First-principles data

compound, symmetry, functional, remark, result
O2PbSr, No. 26, LDA, -, reciprocal of the direction-averaged inverse hole effective mass 0.288 mₑ; highest Γ-point phonon frequency of the simulation cell 348.6 1/cm
ClS3Tl, No. 160, TM, doubtful, reciprocal of the direction-averaged inverse hole effective mass 3.428 mₑ
MgSeTe4Zn4, No. 160, AM05, -, reciprocal of the direction-averaged inverse hole effective mass 0.226 mₑ
Ga4PAs2Sb, Pmm2, MS1, doubtful, reciprocal of the direction-averaged inverse hole effective mass 0.276 mₑ
GaNbO4, No. 216, PBEsol, doubtful, reciprocal of the direction-averaged inverse hole effective mass 3.776 mₑ
ordered Cs0.2Rb0.8Cl, No. 71, r2SCAN, doubtful, reciprocal of the direction-averaged inverse hole effective mass 1.694 mₑ
B2Al2NAsP2, C2, HISS, -, reciprocal of the direction-averaged inverse hole effective mass 0.349 mₑ; energy relative to the composition-weighted average of B2Al2NP3 and B2Al2NAs3 in their C2 forms -19.50 meV atom⁻¹
GaIn4Sb3Te3, No. 25, r2SCAN, doubtful: the gap is so narrow that the bands may be inverted, reciprocal of the direction-averaged inverse hole effective mass 0.266 mₑ
AlAuBa2O4, No. 123, PBEsol, doubtful, reciprocal of the direction-averaged inverse hole effective mass 1.387 mₑ
Cs4Pb3Sb4Sn, No. 156, PBEsol, -, reciprocal of the direction-averaged inverse hole effective mass 0.243 mₑ; isotropic shear modulus μ (Hill approximation) 10.74 GPa; Young's modulus (Voigt–Reuss–Hill average) 27.51 GPa; elastic stiffness coefficient c11 41.06 GPa; elastic stiffness coefficient c12 13.38 GPa; elastic stiffness coefficient c13 14.23 GPa
Br5FrK4, No. 71, PBEsol, doubtful, reciprocal of the direction-averaged inverse hole effective mass 0.930 mₑ
As4KRb3Sr4, No. 107, optPBE-vdW, -, reciprocal of the direction-averaged inverse hole effective mass 0.866 mₑ
Al2GaP2Sb, No. 44, PBEsol, -, reciprocal of the direction-averaged inverse hole effective mass 0.235 mₑ; isotropic shear modulus μ (Hill approximation) 39.78 GPa; Young's modulus (Voigt–Reuss–Hill average) 101.0 GPa; Poisson's ratio ν_H in the Hill approximation 0.270; Vickers hardness (empirical model) 6.007 GPa
ZnCdSn2O6, R3, PBEsol, -, reciprocal of the direction-averaged inverse hole effective mass 2.070 mₑ; isotropic shear modulus μ (Hill approximation) 73.47 GPa; Young's modulus (Voigt–Reuss–Hill average) 193.3 GPa; highest Γ-point phonon frequency of the simulation cell 672.6 1/cm; energy relative to the composition-weighted average of ZnSnO3 and CdSnO3 in their R3c forms 12.50 meV atom⁻¹; Poisson's ratio ν_H in the Hill approximation 0.315
Al2CaS4, No. 97, r2SCAN, -, reciprocal of the direction-averaged inverse hole effective mass 1.146 mₑ
CdHgSe6Zn4, No. 156, r2SCAN, -, reciprocal of the direction-averaged inverse hole effective mass 0.322 mₑ
Br2O2Pb4S, No. 12, MS-PBEl, -, reciprocal of the direction-averaged inverse hole effective mass 1.401 mₑ
AsB3PSb, No. 156, PBEsol, -, reciprocal of the direction-averaged inverse hole effective mass 0.266 mₑ; isotropic shear modulus μ (Hill approximation) 115.6 GPa; Young's modulus (Voigt–Reuss–Hill average) 268.6 GPa; elastic stiffness coefficient c11 294.1 GPa; elastic stiffness coefficient c12 54.49 GPa
RbPbSbBr6, P312, LDA, doubtful: it relaxed to a cell whose proportions differ from the given one's by over 8%, reciprocal of the direction-averaged inverse hole effective mass 1.776 mₑ
AsBa2O6Ta, No. 225, OFR2, -, reciprocal of the direction-averaged inverse hole effective mass 0.318 mₑ
AsHgKSr, No. 216, PBEsol, -, reciprocal of the direction-averaged inverse hole effective mass 0.297 mₑ; isotropic shear modulus μ (Hill approximation) 20.91 GPa; Young's modulus (Voigt–Reuss–Hill average) 51.53 GPa; elastic stiffness coefficient c11 58.55 GPa; elastic stiffness coefficient c12 18.80 GPa
Al3BP3As, Pmm2, WC, doubtful, reciprocal of the direction-averaged inverse hole effective mass 0.470 mₑ
GaLiSe2, No. 115, r2SCAN, doubtful, reciprocal of the direction-averaged inverse hole effective mass 0.523 mₑ
AuAlS2, I-42d, PBEsol, -, reciprocal of the direction-averaged inverse hole effective mass 0.434 mₑ; highest Γ-point phonon frequency of the simulation cell 437.9 1/cm